First-principles data

* AlAuNiZr(10-10) surface (P-3m1), 7.4-Å-thick slab: PBEsol specific surface energy 2.21 J m-2
* Pd2Pt4V(110) surface (C2/m), 10.5-Å-thick slab: HSE06 calculated band gap 0.00 eV
* AsCdNa(001) surface (Pnma), 4.0-Å-thick slab: SG4 calculated minimum vertical band gap 0.728 eV
* HfZr2NbN4 (R-3m), (11-20) surface, 6.4 Å film: r²SCAN N(E) within ~0.2 eV of E_F 0.474 states/eV per atom
* YCu4P2 (P42/mnm): r2SCAN+SOC N(E) within ~0.4 eV of E_F 0.238 states/eV per atom
* Al5Co2CuPtRu (Cm): PBEsol E_f -0.48 eV atom⁻¹
* La3Al5SnO14 (P321): HSE06 E_f -3.19 eV atom⁻¹
* AlCr5 (Cmmm), Si incorporated on the Al sublattice (Si_Al), 1 out of 4: PBEsol+DMFT largest screened d-shell local moment in the paramagnetic phase 1.057 μ_B, instantaneous d-shell moment (maximum over sites) 2.285 μ_B